Calculated properties

Crystal; Case; Theory; Remark; Result
Si(100)-(2×1):H (one H per dimer atom); reaction Si-H* + SiH2(NMe2)2 → Si-SiH2(NMe2)* + HNMe2 (ligand exchange on a hydrogen-ended surface), simulation box cross-sectional area: 1.18 nm2; r²SCAN+rVV10; -; "outward dipole change Δμ per cell (TS − initial surface) 1.10 e Å; Hirshfeld charge Q_Hirsh (reacting H, TS) 0.08 e; Hirshfeld charge Q_Hirsh (reacting N, TS) -0.05 e; change in outward dipole moment per cell from the pre-reaction to the post-reaction surface (any gaseous product removed) 0.17 e Å"
low-cristobalite SiO2 (101) facet terminated by single silanols at 4.9/nm²; "O atom (in Cl2HO3Si; bonded to H and O; accepting an H bond from O, donating an H bond to O) of the adsorbed product of the step O-SiHCl2* + O3 → O-SiCl2(OOOH)* (earlier: SiHCl3 binds at O-H and loses Cl as HCl), adsorbate coverage of 0.61 per nm²"; r²SCAN ΔSCF on r²SCAN+rVV10 geometries; "not checked against measurements; the product may have lower forms; less sure, as electrons probably drifted into a level that the hole pulls down"; "O 1s binding energy shift relative to O bonded to O in gas-phase O3 -2.02 eV; final-state contribution to the O 1s core-level shift relative to O bonded to O in gas-phase O3 -1.20 eV"
interstitial oxygen in amorphous indium gallium zinc oxide (In:Ga:Zn = 5:1:3); site whose relaxed q = 0 state is a peroxy group, bonds in Å: first O to Zn 2.03, In 2.18 and In 2.65, second O to In 2.10 and 2.16; DFT-r2SCAN; "a learned potential made the glass; not checked against measurements, and a related check on crystals missed; one site in one model"; (0/2-) CTL above the VBM 0.61 eV
Hf(NMe2)4 adsorbed on bare Ge(111), with adatoms and rest atoms (2×2); intact molecule, surface coverage 0.60 nm^-2; r²SCAN+rVV10; -; "length of the shortest adsorbate-to-surface N-Ge bond 2.11 angstrom; largest Δd(Hf-N) on adsorption 0.141 angstrom; largest Δd(C-N) on adsorption 0.025 angstrom"
amorphous gallium-zinc oxide (1:5 Ga:Zn); "Zn atom (with a share of the trapped electrons; neighbours O at 1.98, 2.04 and 2.09 Å; nearest metal Zn at 2.44 Å; 2.46 Å from the defect) at interstitial H (charge -1; as a hydroxyl; nearest metals Zn at 2.4 Å, Zn at 2.5 Å, Zn at 2.5 Å, Zn at 2.8 Å and Zn at 3.1 Å)"; HSE06 ΔSCF on r²SCAN geometries; "not checked against measurements; a learned potential made the glass; it may ionize in a larger cell; metals trap two of the electrons, and in HSE06 such forms are almost never as stable as charge +1; without the cell's charged background, about 0.2 eV higher per unit of positive charge"; Zn 2p core-level shift (CLS) from the mean Zn binding energy in the pristine film -0.64 eV
the gas-phase abstraction MoH2(EtCp)2 + H → MoH2(cyclo[C(CH2CH2)CHCHCHCH])(EtCp) + H2; -; transition-state theory with Eckart tunneling on PW6B95-D3(BJ)//ωB97X-D3(BJ); not checked against measurements; "log₁₀ of the rate coefficient in cm³ molecule⁻¹ s⁻¹ at 100 °C in the high-pressure limit -14.8; log₁₀ of the rate coefficient in cm³ molecule⁻¹ s⁻¹ at 200 °C in the high-pressure limit -14.0; log₁₀ of the rate coefficient in cm³ molecule⁻¹ s⁻¹ at 300 °C in the high-pressure limit -13.5; log₁₀ of the rate coefficient in cm³ molecule⁻¹ s⁻¹ at 400 °C in the high-pressure limit -13.0"
amorphous indium-gallium oxide (1:2 In:Ga); "O atom (bonded to 2 In and 1 Ga; to 1 In and 2 Ga without the defect; 3.30 Å from the defect) at an O vacancy with two H 3.5 and 4.1 Å away (charge 0; as two H on metals; the missing O was bonded to 1 In and 2 Ga; the metals nearest to the vacant site are Ga at 2.0 Å, In at 2.0 Å, Ga at 2.3 Å, In at 3.0 Å and In at 3.5 Å)"; DFT-r2SCAN; "such values missed their lab check; a learned potential made the glass"; "¹⁷O quadrupole coupling constant (C_Q) 5.29 MHz; η (EFG) 0.80"
4H-SiC(0001):H (1 H per top Si); "etch step (*C)Si(OH)3 + H2O(g) → *CH + Si(OH)4(g) (H2O breaking the last Si-C back bond; once the site has reacted with 2 H2O), simulation box with 0.98 nm² in-plane area"; r²SCAN+rVV10; "not checked against measurements; may include the relief of strain in an etched pit; on the hexagonally stacked one of this polytype's two terraces"; "energy of the separated products relative to the separated reactants -2.89 eV; relative energy of the adsorbed product state (separated reactants = 0) -3.44 eV; desorption energy of the gas-phase product 0.55 eV"